DFT results

## the gas-phase reaction TiCl4(NH2Me) → TiCl4 + MeNH2
a collision-limit estimate on r2SCAN-D4//PBE0-D3(BJ) results
remark: not checked against measurements
log10 of an upper bound on the high-pressure rate constant in s⁻¹ (200 °C): 9.4
log10 of an upper bound on the high-pressure rate constant in s⁻¹ (300 °C): 10.9
log10 of an upper bound on the high-pressure rate constant in s⁻¹ (400 °C): 11.9

## gas-phase reaction ScCp2Br → ScCp2 + Br
a collision-limit estimate on PBE0-D3(BJ) results
remark: not checked against measurements
log10 of an upper bound on the high-pressure rate constant in s⁻¹ (200 °C): -29.1
log10 of an upper bound on the high-pressure rate constant in s⁻¹ (300 °C): -21.1
log10 of an upper bound on the high-pressure rate constant in s⁻¹ (400 °C): -15.4

## gas-phase reaction Cu(hfac)2(NCMe) → Cu(hfac)2 + MeCN, NCMe: acetonitrile, hfac: hexafluoroacetylacetonato
a collision-limit estimate on PBE0-D3(BJ) results
remark: not checked against measurements; at the collision or kT/h limit
log10 of an upper bound on the high-pressure rate constant in s⁻¹ (300 °C): 13.1

## gas-phase reaction InH2(NCO) → InH2 + NCO
a collision-limit estimate on ωB97M-V//PBE0-D3(BJ) results
remark: not checked against measurements
log10 of an upper bound on the high-pressure rate constant in s⁻¹ (200 °C): -26.1
log10 of an upper bound on the high-pressure rate constant in s⁻¹ (300 °C): -18.5
log10 of an upper bound on the high-pressure rate constant in s⁻¹ (400 °C): -13.2